First-principles data

dissociation of adsorbed SiH₂I into SiH₂* and I* on Si-terminated NbSi₂(101̄2); harmonic transition-state theory on optB88-vdW//rev-vdW-DF2 (remark: the same calculation in rev-vdW-DF2 missed its lab check on barriers; a bond is so stretched that an adsorbate may be little more than its pieces; the saddle has no imaginary mode on a rigid slab); log10 of the forward rate constant in s⁻¹ at 200 °C 12.2; log10 of the forward rate constant in s⁻¹ at 300 °C 12.2; log10 of the forward rate constant in s⁻¹ at 400 °C 12.2
W(OH)Cl₄* → WOCl₄* + H* on W(110); harmonic transition-state theory on rev-vdW-DF2 (remark: this method missed its lab check on barriers); log10 of the forward rate constant in s⁻¹ at 200 °C 7.4; log10 of the forward rate constant in s⁻¹ at 300 °C 8.4; log10 of the forward rate constant in s⁻¹ at 400 °C 9.2; log10 of the reverse reaction rate per site in s⁻¹ at unit coverages and 300 °C 0.9
the reaction AlFI* → AlI* + F* on Al-terminated Al3Ti(110); harmonic transition-state theory on rev-vdW-DF2 (remark: this method missed its lab check on barriers); log10 of the forward rate constant in s⁻¹ at 200 °C 7.0; log10 of the forward rate constant in s⁻¹ at 300 °C 8.0; log10 of the forward rate constant in s⁻¹ at 400 °C 8.8; log10 of the reverse reaction rate per site in s⁻¹ at unit coverages and 300 °C 11.9
CHOH* → COH* + H* on Rh(211); harmonic transition-state theory on r2SCAN+rVV10//rev-vdW-DF2 (remark: the same calculation in rev-vdW-DF2 missed its lab check on barriers; no saddle, as the path falls straight to the products; the slab's lower magnetic state isn't used); log10 of the forward rate constant in s⁻¹ at 200 °C 10.3; log10 of the forward rate constant in s⁻¹ at 300 °C 10.9; log10 of the forward rate constant in s⁻¹ at 400 °C 11.3; log10 of the reverse reaction rate per site in s⁻¹ at unit coverages and 300 °C 4.8
the reaction Mo((CH3)3CNH)(NH2)* + H* → Mo(NH2)* + (CH3)3CNH2* on Mo/N-terminated β-Mo2N(001); harmonic transition-state theory on rev-vdW-DF2 (remark: this method missed its lab check on barriers; the program warned about an electronic state; only an estimate, as no saddle converged); log10(k_f/s⁻¹) at 200 °C, per site at unit coverages -7.3; log10(k_f/s⁻¹) at 300 °C, per site at unit coverages -3.7; log10(k_f/s⁻¹) at 400 °C, per site at unit coverages -1.2
reaction Al(CH3CH(CH2)CH3)2(N(CH3)2)* → Al(CH3CH(CH2)CH3)2* + N(CH3)2* on Al-terminated γ-TiAl(110); harmonic transition-state theory on r2SCAN+rVV10//rev-vdW-DF2 (remark: the same calculation in rev-vdW-DF2 missed its lab check on barriers; the slab's lower magnetic state isn't used); log10 of the forward rate constant in s⁻¹ at 200 °C 7.0; log10 of the forward rate constant in s⁻¹ at 300 °C 8.1; log10 of the forward rate constant in s⁻¹ at 400 °C 8.9; log10 of the reverse reaction rate per site in s⁻¹ at unit coverages and 300 °C 7.2; log10 of the reactive sticking coefficient at 300 °C 0.0
Mo–NO bond cleavage in adsorbed Mo(NO), giving Mo* + NO*, on Mo(111); harmonic transition-state theory on RPBE//rev-vdW-DF2 (remark: only an estimate, as no saddle converged); log10 of the forward rate constant in s⁻¹ at 200 °C 9.3; log10 of the forward rate constant in s⁻¹ at 300 °C 9.9; log10 of the forward rate constant in s⁻¹ at 400 °C 10.4; log10 of the reverse reaction rate per site in s⁻¹ at unit coverages and 300 °C 9.4
reaction H2* + Br* → HBr* + H* on Si-terminated TiSi(210) (axes b < c < a); harmonic transition-state theory on r2SCAN+rVV10//rev-vdW-DF2 (remark: the same calculation in rev-vdW-DF2 missed its lab check on barriers); log10(k_f/s⁻¹) at 200 °C, per site at unit coverages -2.5; log10(k_f/s⁻¹) at 300 °C, per site at unit coverages 0.3; log10(k_f/s⁻¹) at 400 °C, per site at unit coverages 2.3; log10 of the reverse reaction rate per site in s⁻¹ at unit coverages and 300 °C 10.2
*Si₂H₆ + *Cl → *SiH₃SiH₂ + *HCl on MoSi₂(101̄1) (hexagonal, Si-terminated); harmonic transition-state theory on r2SCAN+rVV10//rev-vdW-DF2 (remark: the same calculation in rev-vdW-DF2 missed its lab check on barriers); log10(k_f/s⁻¹) at 200 °C, per site at unit coverages -5.9; log10(k_f/s⁻¹) at 300 °C, per site at unit coverages -2.7; log10(k_f/s⁻¹) at 400 °C, per site at unit coverages -0.5
NCHO* → NCO* + H* on Cu(111); harmonic transition-state theory on r2SCAN+rVV10//rev-vdW-DF2 (remark: the same calculation in rev-vdW-DF2 missed its lab check on barriers); log10 of the forward rate constant in s⁻¹ at 200 °C 3.9; log10 of the forward rate constant in s⁻¹ at 300 °C 5.7; log10 of the forward rate constant in s⁻¹ at 400 °C 6.9; log10 of the reverse reaction rate per site in s⁻¹ at unit coverages and 300 °C -0.6
Ir(211): cyclo[CCCH₂CH₂CCH(O)CH₂CH₂]* → cyclo[CCCH₂CH₂CH(O)CCHCH₂]* + H*; harmonic transition-state theory on RPBE//rev-vdW-DF2; log10 of the forward rate constant in s⁻¹ at 200 °C 9.0; log10 of the forward rate constant in s⁻¹ at 300 °C 9.8; log10 of the forward rate constant in s⁻¹ at 400 °C 10.3; log10 of the reverse reaction rate per site in s⁻¹ at unit coverages and 300 °C 3.8
CH₂C(CH₂)OH* → CH₂C(CH)OH* + H* on Ni(111); harmonic transition-state theory on RPBE//rev-vdW-DF2; log10 of the forward rate constant in s⁻¹ at 200 °C 8.2; log10 of the forward rate constant in s⁻¹ at 300 °C 9.0; log10 of the forward rate constant in s⁻¹ at 400 °C 9.7; log10 of the reverse reaction rate per site in s⁻¹ at unit coverages and 300 °C 7.9
the reaction AlH2(N(CH3)3)* → AlH2* + N(CH3)3* on Al/Rh-terminated RhAl(110); harmonic transition-state theory on RPBE//rev-vdW-DF2; log10 of the forward rate constant in s⁻¹ at 200 °C 7.1; log10 of the forward rate constant in s⁻¹ at 300 °C 8.3; log10 of the forward rate constant in s⁻¹ at 400 °C 9.1; log10 of the reverse reaction rate per site in s⁻¹ at unit coverages and 300 °C 11.3
reaction Ru(Me-amd)2(CO)2* → Ru(Me-amd)(CO)2* + Me-amd* on Al-terminated RuAl(100), Me-amd: N,N'-dimethylacetamidinate; harmonic transition-state theory on r2SCAN+rVV10//rev-vdW-DF2 (remark: the same calculation in rev-vdW-DF2 missed its lab check on barriers; the saddle is mainly another motion than the bond's breaking); log10 of the forward rate constant in s⁻¹ at 200 °C 2.0; log10 of the forward rate constant in s⁻¹ at 300 °C 3.8; log10 of the forward rate constant in s⁻¹ at 400 °C 5.1; log10 of the reverse reaction rate per site in s⁻¹ at unit coverages and 300 °C -27.9; log10 of the reactive sticking coefficient at 300 °C 0.0
surface reaction Ru(TMM)(CO)(ads) → Ru(CO)(ads) + TMM(ads) on Ru(101̄5), tmm: trimethylenemethane; harmonic transition-state theory on optB88-vdW//rev-vdW-DF2 (remark: the same calculation in rev-vdW-DF2 missed its lab check on barriers); log10 of the forward rate constant in s⁻¹ at 200 °C 5.7; log10 of the forward rate constant in s⁻¹ at 300 °C 7.1; log10 of the forward rate constant in s⁻¹ at 400 °C 8.1; log10 of the reverse reaction rate per site in s⁻¹ at unit coverages and 300 °C 7.0
CHCHCHCHC* → CHCHCH* + CHC* on Al/Ni-terminated NiAl(110); harmonic transition-state theory on r2SCAN+rVV10//rev-vdW-DF2 (remark: the same calculation in rev-vdW-DF2 missed its lab check on barriers); log10 of the forward rate constant in s⁻¹ at 200 °C 0.1; log10 of the forward rate constant in s⁻¹ at 300 °C 2.3; log10 of the forward rate constant in s⁻¹ at 400 °C 3.9; log10 of the reverse reaction rate per site in s⁻¹ at unit coverages and 300 °C 5.7